First-principles data

According to r²SCAN+rVV10, the (010) surface of orthorhombic YSc$_2$In$_2$N$_5$ (Imm2) (thickness t = 9.2 Å) has an IP of 4.1 eV.

At the DFT-PBE level, the (010) surface of orthorhombic Sc$_2$InN$_3$ (Immm) (thickness t = 4.6 Å) shows an IP of 4.1 eV.

At the DFT-HSE06 level, the (0001) surface of quartz-type GeO$_2$ (thickness t = 7.7 Å) shows an IP of 9.6 eV.

At the DFT (LDA) level, the (11-20) surface of InGa4P5 (R3m) (3.9 Å film) shows an IP of 5.6 eV.

According to DFT-r2SCAN, a (001) film of Na3PS4 (about 14 Å thick (on the ordered crystal's own axes), with Te for the outermost S) has an IP of 5.9 eV.

At the DFT-PBEsol level, a (10-10) film of Al6C3SeS2 (about 10 Å thick ({11-20} on the underlying hexagonal axes), with In for the outermost Al) shows an IP of 4.6 eV.

According to DFT-PBE, the (001) surface of rutile-type SiO$_2$ (thickness t = 6.7 Å) has an IP of 6.8 eV. Experimentally, SiO2 (amorphous) has an ionisation energy of 9.4 eV.

At the r²SCAN+D3(BJ) level, the (11-20) surface of CdZnTe2 (R3m) (9.0 Å film) shows an IP of 5.6 eV.